Simulation summary

Within PBE, monoclinic Ti2Hf (C2/m) is found to have a formation energy of 0.03 eV/atom.

a (100)-oriented orthorhombic Al4InP3As2 surface (Imm2) (film thickness 8.0 Å) was studied in PBEsol, where its ionization energy equals 5.39 eV.

Within RPBE, cubic TaAlMgSrO6 (F-43m) (remark: doubtful: it includes the strain energy of another functional's geometry) is found to have an energy of mixing from Sr2AlTaO6 and Mg2AlTaO6 in the Fm-3m structure of 10.19 meV/atom.

trigonal HgZn5Se2Te4 (P3m1) was studied in HSE06+D3(BJ), where its calculated widest gap near the Fermi level equals 0.534 eV and its calculated gap between filled and empty levels equals 0.534 eV.

Within PBE, As substituting for Si (site 5 of 7) in monoclinic Ge3Si7 (Cm) (site fraction 1/21) (remark: doubtful: it includes the strain energy of another functional's geometry) is found to have a substitution energy of 0.58 eV.

Within RPBE, a (11-20)-oriented trigonal GaInNAs surface (P3m1) (film thickness 7.4 Å) is found to have an ionization energy of 4.60 eV.

Within rev-vdW-DF2, a 2D sheet of orthorhombic boron nitride (Fmm2) (2-layer slab) is found to have an ionization energy of 5.92 eV.

Within PBEsol, monoclinic In3Al5P3As2Sb3 (Pm) is found to have a volume of 25.9 Å³/atom.

A 2D sheet of arsenic(III) sulfide was studied in HSE06, where its ionization energy equals 6.30 eV.

monoclinic BaLiB3S6 (Cc) was studied in PBE, where its hole mass (harmonic mean over directions) equals 1.836 m_e.

NbMoAl10 (P312) was studied in PBE, where its lattice constant a equals 4.953 Å and its lattice constant c equals 8.980 Å.

Within PBEsol, the (100) surface of CrTaO4 (Pmn21) (9.1 Å film) is found to have a mean distance to the nearest neighbour of 1.837 Å, a distance between the film's outermost nuclei of 9.701 Å and a shortest distance between two atoms of 1.730 Å.

Within PET-OMat-S (machine-learned potential), scheelite-type BaWO4 (I41/a) is found to have a shear modulus (Hill average) of 22.71 GPa, a Young's modulus (Hill average) of 59.76 GPa, an elastic constant C11 of 86.78 GPa, an elastic constant C12 of 48.72 GPa, an elastic constant C13 of 36.73 GPa and an elastic constant C33 of 73.35 GPa.

Within PBE, rhombohedral InAlSc2O6 (R3) is found to have a hole mass (harmonic mean over directions) of 1.660 m_e.

Within HSE06@PBE, a neutral Ga-on-Al antisite (site 1 of 3) in GaAlN2 (Cm) (24-atom cell) is found to have a calculated gap between filled and empty levels of 4.180 eV.

hexagonal PbPdCa (P-62m) was studied in LDA, where its density of states within about 0.4 eV of the Fermi level equals 0.438 states/eV per atom.

Within PBE0@PBE, a (100)-oriented t-hafnia surface (film thickness 7.1 Å) is found to have an ionization energy of 7.33 eV.

a (100)-oriented tetragonal Al4CuRh surface (I422) (film thickness 6.0 Å) was studied in revPBE (remark: doubtful: it includes the strain energy of another functional's geometry), where its surface energy equals 1.56 J/m2.

A 2D sheet of trigonal MoSeTe (P-3m1) (3-layer slab) was studied in HSE06@PBE (remark: doubtful), where its electron affinity equals 3.38 eV.

Within MACE-MPA-0 (machine-learned potential), tetragonal VTiO4 (P-421m) is found to have an elastic constant C44 of 89.47 GPa.

A 2D sheet of molybdenum ditelluride was studied in LDA, where its electron affinity equals 4.07 eV.

hexagonal Y3LiS3Te2 (P-62m) was studied in PBE (remark: doubtful), where its mean electron effective mass equals 1.19 m_e.

a (11-20)-oriented trigonal SnCdSb2 surface (P3m1) (film thickness 4.6 Å) was studied in PET-OMat-S (machine-learned potential), where its surface energy equals 0.27 J/m2.

A 2D sheet of rhombohedral BiSbSTe2 (R3m) (1L) was studied in PBE+D3(BJ), where its calculated smallest direct gap equals 1.143 eV.